DFT results

formula & system & method & remark & result \\
\hline
reaction Ru(CH2CHCHCH2)(PhEt)* → Ru(CH2CHCHCH)(PhEt)* + H* on Ru(0001) precovered with 10.1 H per nm² & 1.59 nm² cell, PhEt: ethylbenzene & optB88-vdW//rev-vdW-DF2 & the same calculation in rev-vdW-DF2 missed its lab check on clean surfaces' barriers; the search may have missed a lower arrangement of the layer & transition-state energy relative to the gas-phase reactant -2.01 eV; change in transition-state energy from the clean surface, with both energies relative to the gas 0.85 eV \\
elementary step chd* → cyclo[CH$_2$CHCHCHCHCH]* + H* on Mo(110) with coadsorbed N(CH$_3$)$_2$ at 3.6 per nm² & 1.12 nm² cell, chd: 1,3-cyclohexadiene & rev-vdW-DF2 & this method missed its lab check on clean surfaces' barriers; the layer rearranges into a higher form than its reference, and a lower one may exist; any barrier to entering the layer is left out & transition-state energy relative to the gas-phase reactant -0.95 eV \\
the reaction CH3CH2I* → CH3CHI* + H* on Ir(111) precovered with 1.9 (MeCp) per nm² & 1.61 nm² cell & r²SCAN+rVV10//rev-vdW-DF2 & the same calculation in rev-vdW-DF2 missed its lab check on clean surfaces' barriers; the barrier may be too high, as the path starts above the reactants' lowest state; any barrier to entering the layer is left out & transition-state energy relative to the gas-phase reactant -0.15 eV \\
dissociation of WO$_2$Cl$_2$* into WO$_2$Cl* and Cl* on the Si-terminated (112) surface of tetragonal WSi$_2$ precovered with 14.5 Si/nm² & surface cell area 1.24 nm² & RPBE//rev-vdW-DF2 & the search may have missed a lower arrangement of the layer & transition-state energy relative to the gas-phase reactant -0.35 eV; change in transition-state energy from the clean surface, with both energies relative to the gas 0.63 eV \\